Simulation summary

compound; space group; method; result
Ba3Sr2Ca8; C2/m; r²SCAN; "⟨V_Bader⟩(Ba) 47.8 Å3; ⟨V_Bader⟩(Sr) 38.4 Å3; ⟨V_Bader⟩(Ca) 56.0 Å3"
VMnCoGa; P-43m; r²SCAN; "⟨V_Bader⟩(V) 10.3 Å3; ⟨V_Bader⟩(Mn) 12.7 Å3; ⟨V_Bader⟩(Co) 12.9 Å3; ⟨V_Bader⟩(Ga) 13.2 Å3"
ThCuAsO; No. 129; r²SCAN; "⟨V_Bader⟩(Th) 18.9 Å3; ⟨V_Bader⟩(Cu) 13.1 Å3; ⟨V_Bader⟩(As) 22.7 Å3; ⟨V_Bader⟩(O) 11.8 Å3"
Pd14PtAg; No. 38; r²SCAN; "⟨V_Bader⟩(Pd) 15.0 Å3; ⟨V_Bader⟩(Pt) 17.2 Å3; ⟨V_Bader⟩(Ag) 14.3 Å3"